Calculated properties

RbAu (Pnma, no. 62)
functional: DFT (r2SCAN)
formation energy: -0.33 eV/atom

KCdAs (P4/nmm)
functional: DFT (r2SCAN)
formation energy: -0.56 eV/atom

Ir$_2$BeGa (Fm-3m, no. 225)
functional: DFT (PBE)
formation energy: -0.46 eV/atom

Y$_4$SnCN$_2$ (P3m1, no. 156)
functional: DFT (PBE)
formation energy: -1.09 eV/atom

(H$_3$O)Ge$_2$HBr$_2$ (P3m1, no. 156)
functional: r2SCAN+rVV10
formation energy: -0.48 eV/atom

Y$_5$In$_3$ (P6$_3$/mcm, no. 193)
functional: DFT (r2SCAN)
formation energy: -0.54 eV/atom

GeSb (Fm-3m)
functional: DFT (PBEsol)
formation energy: 0.10 eV/atom

RaZnCl$_4$ (I4$_1$/a, no. 88)
functional: r2SCAN+rVV10
formation energy: -2.20 eV/atom